At the PBE level, WMo2N3 (space group P-3m1) (+2% uniaxial strain along [0001]) shows a theoretical energy gap of 0.0 eV.
According to PBE0@PBE, ordered Ga₀.₂Al₀.₈P (space group #8) (+2% (001) biaxial strain) has a theoretical minimum direct band gap of 3.179 eV.